Calculations on the recoil ejection of Cl from the surface of initially clean Cu(100) with 3.9 Cl atoms added per nm² (outward normal impulse on an outermost chlorine atom bound to the surface via 4 copper neighbors, 1.01 nm² simulation cell at 0 K) with r²SCAN molecular dynamics (remark: not checked against measurements) yield an estimated kinetic energy remaining in the outward motion of Cl once free of the surface, given a recoil of 5.208 eV of 1.61 eV. Calculations on the reaction Al(C₂H₅)Cl(a) → Al(C₂H₅)(a) + Cl(a) on Al-terminated γ-TiAl(110) with optB88-vdW//rev-vdW-DF2 (remark: this method puts whole depositions too far uphill) yield a ΔE of reaction with adsorbates at infinite separation of 0.16 eV.